Computed values

(1 1 1)-oriented Pt$_2$Tl$_3$Sn surface in Pn$\bar{3}$m, No. 224, slab: large by r2SCAN => E$_{ad}$ of C using r²SCAN 4.05 eV, ΔE_CH$_3$* (r2SCAN) 0.63 eV, difference in adsorption energy (C minus CH$_3$) at the r2SCAN level 3.42 eV
(0 1 0)-oriented Co$_3$Ga$_4$ surface in Cmmm, No. 65, slab: large by r2SCAN => E$_{ad}$ of C using r²SCAN 2.91 eV, E$_{ad}$ of O using r²SCAN -0.16 eV, r2SCAN-calculated ΔΔE_ads(C − O) 3.08 eV
(1 0 0)-oriented Rh$_5$Ge$_3$ surface in Pbam, No. 55 by r2SCAN => E$_{ad}$ of C using r²SCAN 2.61 eV
(1 1 0)-oriented VRu$_8$Si$_7$ surface in Pm$\bar{3}$m, No. 221, slab: large by r2SCAN => E$_{ad}$ of C using r²SCAN 1.66 eV, E$_{ad}$ of O using r²SCAN -0.94 eV, r2SCAN-calculated ΔΔE_ads(C − O) 2.60 eV